At the r2SCAN meta-GGA level, MgTiSiO5 (Cc, #9) shows a strongest Raman line of 101 cm-1, a strongest Raman line percent of area of 53, a strongest Raman line efficiency of 1800 ×10⁻⁹ per cm per sr, a total Raman efficiency of 3300 ×10⁻⁹ per cm per sr and a mean electronic permittivity of 3.90.